First-principles data

- Ga-II (I-43d, cubic), biaxially strained by -1% in the (111) plane: r²SCAN electronic DOS in a window of about ±0.2 eV centered on the Fermi energy 0.373 states/eV per atom, E(ε) − E(0) 0.762 meV per atom, average in-plane stress (tensile positive) -0.898 GPa
- CoPd2Ni3 (Amm2), -3.6% biaxial strain in the (001) plane: vdW-DF-cx electronic DOS in a window of about ±0.2 eV centered on the Fermi energy 1.333 states/eV per atom, DOS spin polarization near EF -74.58 %, largest atomic spin magnetic moment 1.811 μB